DFT results

When a (212) slab of ordered Hf0.5Ti2.5Te [P-4m2] is calculated with r2SCAN+rVV10, the specific surface energy is 1.5 J/m2.
When a (110) slab of GaInTeO6 [P4_2nm] is calculated with DFT (r2SCAN), the specific surface energy is 1.2 J/m2.
We ran DFT (r2SCAN) on Bi6PbO12 [P-1] and found that its K_0 is 64 GPa.
When AlCs5O4 [P2_1/c] (temperature: 300) is calculated with Boltzmann equation in PET-MAD, on a structure that the potential relaxed and DFT didn't, the relative coherence contribution to the lattice thermal conductivity at 300 K (BTE, machine-learned potential) is 51.85 %, the relative contribution of four-phonon processes to the scattering of heat-carrying modes at 300 K, from the Boltzmann transport equation with a machine-learned potential is 15.2 %, the MLIP-BTE mean free path Λ_50 at 50% thermal conductivity accumulation at 300 K is 1.8 nm, the aa component of the lattice thermal conductivity tensor at 300 K (phonon Boltzmann equation, ML interatomic potential) is 0.39 W/mK, the phononic thermal conductivity κ_ph parallel to the crystallographic b axis at 300 K from the BTE with a machine learning potential (MLP) is 0.44 W/mK and the c-axis κ_lat at 300 K from Boltzmann transport with a machine-learned force field is 0.44 W/mK.
When a (101) slab of MgSi [P2_1/m] is calculated with DFT (r2SCAN), the specific surface energy is 0.8 J/m2.
When PtBiO [P4/nmm] is calculated with r2SCAN, with independent particles, the optical constant k of the film at 193 nm is 1.78, the Re(ñ) of the film at 193 nm is 1.55 and the layer thickness d (OD = 3, λ = 193 nm) is 61 nm.
When Cu2HgTiS4 [P-42m] is calculated with DFT (r2SCAN), the cell volume per atom is 23 Å^3/atom.
We ran DFT (r2SCAN) on TiScS3 [R-3] and found that its formation enthalpy is -1.9 eV per atom.
When Re2Mo3Si3 [I4/m] is calculated with DFT (r2SCAN), the cell volume per atom is 14 Å^3/atom.
We ran DFT (r2SCAN) on a (114) slab of Al9Ga2CoSc3 [P4/mmm] (non-spin-polarized) and found that its work function is 4.4 eV.
We ran r2SCAN+U on Cu11Y6O24 [P-1] and found that its calculated density is 5.91 g/cm3 and its E_hull (compound itself excluded from the hull) is 43 meV atom⁻¹.
When HgMo3S6 [P6322] is calculated with hybrid DFT (HSE06), the calculated electronic band gap is 1.3 eV.